DFT results

1. Y2Pt2Sn in P4/mbm, (100) surface, 7.6 Å film: HSE06 hybrid DFT density of electronic states g(E) within roughly 0.2 eV on either side of the Fermi level 0.468 states/eV per atom
2. In2Rh in Fm-3m, cubic, (111) slab, slab thickness = 14.5 Å: rMS-RPBEl (remark: doubtful) density of electronic states g(E) within roughly 0.2 eV on either side of the Fermi level 0.586 states/eV per atom
3. PdNbSi in Pnma, orthorhombic, (010) slab, slab thickness = 3.7 Å: HSE12s density of electronic states g(E) within roughly 0.2 eV on either side of the Fermi level 0.492 states/eV per atom
4. CuCo2Ru in I-4m2, tetragonal, (100) slab, slab thickness = 3.5 Å: rMS-RPBEl density of electronic states g(E) within roughly 0.2 eV on either side of the Fermi level 0.846 states/eV per atom, spin polarization near the Fermi level -33.85 %, maximum site-projected spin moment 2.055 Bohr magnetons
5. FeCoZn, (110) film, about 10 Å thick, with Ir for the outermost Co: r2SCAN meta-GGA density of electronic states g(E) within roughly 0.2 eV on either side of the Fermi level 0.484 states/eV per atom, spin polarization near the Fermi level -32.53 %, maximum site-projected spin moment 3.036 Bohr magnetons
6. Hf2TaS4Se2 in C2/m, sheet, 4 layers: vdW-DF-cx density of electronic states g(E) within roughly 0.2 eV on either side of the Fermi level 0.341 states/eV per atom
7. Heusler AlNi2Sc, (110) slab, slab thickness = 8.5 Å: optB86b-vdW density of electronic states g(E) within roughly 0.2 eV on either side of the Fermi level 0.673 states/eV per atom
8. α-Pt3Nb, (100) slab, slab thickness = 9.1 Å: r2SCAN meta-GGA density of electronic states g(E) within roughly 0.2 eV on either side of the Fermi level 0.588 states/eV per atom
9. Zn2Ir2B in P4/mbm, tetragonal, (100) slab, slab thickness = 8.5 Å: DFT (PBEsol) (remark: doubtful) density of electronic states g(E) within roughly 0.2 eV on either side of the Fermi level 0.492 states/eV per atom
10. BaPd2Ga in R-3m: DFT (PBEsol) density of electronic states g(E) within roughly 0.2 eV on either side of the Fermi level 0.471 states/eV per atom, Fermi velocity averaged over the Fermi surface 5.099 10⁵ m/s
11. HfTaB4 in P6/mmm, (11-20) surface, 4.7 Å film: HSE06 hybrid DFT density of electronic states g(E) within roughly 0.2 eV on either side of the Fermi level 0.310 states/eV per atom
12. Sn2Ni4Ca in I4/mcm, tetragonal, (101) slab, slab thickness = 8.1 Å: r2SCAN meta-GGA density of electronic states g(E) within roughly 0.2 eV on either side of the Fermi level 0.686 states/eV per atom
13. L12 AgPd3, (111) slab, slab thickness = 11.3 Å: DFT (PBEsol) (remark: doubtful) density of electronic states g(E) within roughly 0.2 eV on either side of the Fermi level 1.151 states/eV per atom
14. Ni3CoSc4 in P4/mmm, tetragonal, (110) slab, slab thickness = 6.6 Å: DFT (PBEsol) density of electronic states g(E) within roughly 0.2 eV on either side of the Fermi level 0.781 states/eV per atom, maximum site-projected spin moment 0.000 Bohr magnetons
15. PtSnVSe6 in Cm, monoclinic: HSE06+D3(BJ) density of electronic states g(E) within roughly 0.2 eV on either side of the Fermi level 0.280 states/eV per atom, spin polarization near the Fermi level 35.18 %, maximum site-projected spin moment 1.818 Bohr magnetons
16. AuRhNb in I4mm, tetragonal, (110) slab, slab thickness = 11.9 Å: WC density of electronic states g(E) within roughly 0.2 eV on either side of the Fermi level 0.654 states/eV per atom